{"compound": "SiC", "space_group": "P63mc", "system": "Ge on Si's site at the quadruple Shockley stacking fault (4,4) on (0001), 4H polytype, Zhdanov numbers counted towards the Si face, charge 0", "method": "r²SCAN (VASP)", "Bader charge on Ge at the site closest to the fault plane [e]": 1.5, "d_min(Ge–C) at the site closest to the fault plane [Å]": 1.955, "off-site shift Δr(Ge) at the site closest to the fault [Å]": 0.00, "Bader charge of Ge far from the fault [e]": 1.5, "shortest nearest-neighbour distance d(Ge–C) at a site remote from the fault [Å]": 1.955, "off-center displacement of Ge far from the fault [Å]": 0.00}
{"compound": "amorphous multicomponent oxide with In, Ga and Zn cations in a mole ratio of 4:2:3", "system": "In atom (bonded to 5 O; 3.90 Å from the defect) at an O vacancy holding two H (charge 0; as two H on metals; the missing O was bonded to 3 In and 1 Zn; nearest metals Zn at 2.1 Å, In at 2.2 Å, In at 2.3 Å, In at 2.5 Å and Zn at 3.1 Å)", "method": "r²SCAN", "remark": "such values missed their lab check, which had only other elements; a learned potential made the glass", "¹¹⁵In nuclear quadrupole coupling constant (C_Q) [MHz]": -128, "asymmetry parameter η of the electric field gradient tensor": 0.42}
{"compound": "amorphous phase of Si3N4", "system": "reaction Si-N + HCl → Si-Cl + H-N of one molecule with one Si-N bond, single typical site: bond length 1.68 Å, Si under attack with 4 N neighbors, departing N with 3 Si neighbors and angles to the bond of 126° and 137°", "method": "r²SCAN on r²SCAN+rVV10 geometries", "remark": "the same calculation in r2SCAN+rVV10 missed its lab check on reaction energies; a learned potential made the glass; other bonds change too; the molecule splits at another bond first; the attacked bond doesn't fully break", "reaction energy ΔE referenced to the isolated molecule and the bare glass, negative if favorable [eV]": 3.92}
{"compound": "Gd-doped m-HfO2 (P21/c), 12.5 cat% Gd, with 3.12% compensating O vacancies", "system": "polar-phase (001) in-plane lattice, ε∥ = -2%, this phase in its lowest-energy epitaxial orientation, single quasirandom Hf28Gd4O62 supercell", "method": "LDA", "remark": "not checked against measurements", "average clamped static dielectric constant": 16.7, "out-of-plane static dielectric constant (constant strain, long axis parallel to the film normal, twofold axis perpendicular to it)": 14.9, "direction-averaged optical permittivity": 4.92, "lowest principal static dielectric constant at constant strain": 14.7, "middle principal static relative permittivity at fixed strain": 17.3, "largest eigenvalue of the static dielectric tensor at fixed strain": 18.2}
{"compound": "atomic F adsorbed on the clean MgO(100) surface", "system": "adsorbate loading of 0.71 per nm²", "method": "r²SCAN+rVV10", "shortest adsorbate–surface F–Mg distance [Å]": 2.06}
{"compound": "clean β-Ga2O3(010) surface", "system": "C atom (in C2H5S; bonded to 3 H and C) of reacted EtSH (split into C2H5S (on Ga) and H (on O)), coverage = 0.73/nm2", "method": "HSE06 ΔSCF on r²SCAN+rVV10 geometries", "remark": "not checked against measurements; the surface is metastable, as it has a lower form; other products may be lower", "binding-energy shift of the C 1s photoelectron peak relative to C attached to 3 H and one C in gaseous ethanethiol [eV]": -0.22}
{"compound": "free-standing ZrO2 slab (parent phase: polar orthorhombic Pca21, orientation: (110), cation layers: 8)", "system": "polar axis: c, surface substitution: one O by 2 Cl, substitutions per face: 1, cell area: 37 Å²", "method": "r²SCAN+rVV10", "remark": "not checked against measurements", "mean metal–ligand bond distance ⟨d⟩ in metal layer 1 numbered from the surface and averaged over the two faces [Å]": 2.173, "mean metal–ligand bond distance ⟨d⟩ in metal layer 2 numbered from the surface and averaged over the two faces [Å]": 2.139, "mean metal–ligand bond distance ⟨d⟩ in metal layer 3 numbered from the surface and averaged over the two faces [Å]": 2.146, "mean metal–ligand bond distance ⟨d⟩ in metal layer 4 numbered from the surface and averaged over the two faces [Å]": 2.145}
{"compound": "gas-phase reaction SnMe3(nBu) → SnHMe3 + C4H8", "system": "C4H8: 1-butene", "method": "r²SCAN-D4//PBE0-D3(BJ)", "remark": "not checked against measurements", "enthalpy of activation, ΔH‡, at T = 298 K for one step [kJ mol⁻¹]": 288.7}
{"compound": "bare TiN(100) surface", "system": "tricarbonyl(cycloheptatriene)molybdenum adsorbed on a full inhibitor layer of butanal (bound by butanal → C4H7O* + ½ H2; 5.6 per nm²), slab cell with a surface area of 1.78 nm²", "method": "transition-state theory on r²SCAN+rVV10", "remark": "not checked against measurements; its electronic state is in doubt; with estimated vibrations", "decadic logarithm of the molecular desorption rate constant in s⁻¹ at 150 °C": 12.0}
{"compound": "aqueous reaction Si(NH2)2(OH)-NHSiH3 + OH⁻ (Si–N scission, SiN_x cluster model)", "system": "1 further explicit water, etchant at 1 mol/L, associative path", "method": "ωB97M-V/SMD//B3LYP-D4", "remark": "this method missed its lab check; with so few waters the separated reactants lie too high, so the etchant seems too reactive", "free energy of the pre-reaction complex with respect to the isolated reactants at 25 °C [kJ mol⁻¹]": -7.0, "Gibbs free energy change at 25 °C from the separated reactants to transition state 1 (Si-O bond-forming step) [kJ mol⁻¹]": 41.9, "free energy of the adduct intermediate relative to the isolated reactants at 25 °C [kJ mol⁻¹]": 12.3, "G(TS2) − ΣG(isolated reactants) for Si–N bond breaking with 2 H transfers at 25 °C [kJ mol⁻¹]": 42.5, "Gibbs energy ΔG of the post-reactive complex relative to the reactants at infinite separation (25 °C) [kJ mol⁻¹]": -31.0}
{"compound": "Na–Na pair (neutral atoms, isolated)", "system": "lowest unrestricted SCF solution located", "method": "scalar-relativistic r²SCAN", "⟨S²⟩(R = 0.8 Å)": 0.00, "⟨S²⟩(R = 0.9 Å)": 0.00, "⟨S²⟩(R = 1 Å)": 0.00, "⟨S²⟩(R = 1.1 Å)": 0.00, "⟨S²⟩(R = 1.2 Å)": 0.00, "⟨S²⟩(R = 1.3 Å)": 0.00}
{"compound": "amorphous InGaZnO4 of low density (5.24 g/cm³)", "system": "O atom (bonded to 2 In, 1 Ga and 1 Zn; to 1 In, 1 Ga and 1 Zn without the defect; 2.86 Å from the defect) at an O vacancy holding two H (charge 0; as two H on metals; the missing O was bonded to 2 Ga and 1 Zn; nearest metals Ga at 1.7 Å, Ga at 1.9 Å, Zn at 3.4 Å, In at 3.9 Å and Ga at 4.1 Å)", "method": "r²SCAN", "remark": "not checked against measurements; a learned potential made the glass; with the core hole its sign may differ", "initial-state O 1s core-level binding energy shift relative to the O average in the defect-free film [eV]": 0.40, "initial-state O 1s core-level binding energy shift relative to the same atom in the defect-free structure [eV]": 0.25}